Simulation summary

Ta4Al4Zn6AgLaO24 [No. 195] was studied in r2SCAN, where its E_f equals -2.6 eV/atom.